Computed values

Calculations on LiAlO2 (space group I41/amd) with PBEsol yield a computed largest energy gap near the Fermi level of 5.943 eV and a computed highest occupied to lowest unoccupied eigenvalue gap of 5.943 eV.